Compound; Case; Functional; Remark; Result
Ir(100) slab with a NH adsorbate layer; slab cell with a surface area of 1.19 nm²; RPBE//rev-vdW-DF2; -; "mean formation energy per adsorbate (0.8 per nm², against NH3(g) and H2(g)) 0.27 eV; mean formation energy per adsorbate (3.4 per nm², against NH3(g) and H2(g)) 0.29 eV; mean formation energy per adsorbate (5.0 per nm², against NH3(g) and H2(g)) 0.47 eV; mean formation energy per adsorbate (6.7 per nm², against NH3(g) and H2(g)) 0.56 eV; mean formation energy per adsorbate (8.4 per nm², against NH3(g) and H2(g)) 0.61 eV; mean formation energy per adsorbate (10.1 per nm², against NH3(g) and H2(g)) 0.67 eV"
OH-covered Al/Cu-terminated η2-CuAl(001) surface (axes b < c < a); slab cell with a surface area of 1.23 nm²; optB88-vdW//rev-vdW-DF2; "not checked against measurements; the surface itself rearranges; at best metastable in rev-vdW-DF2; may be far too high, as forms that rebuild the surface were set aside"; mean formation energy per adsorbate (13.0 per nm², against H2O(g) and H2(g)) -1.34 eV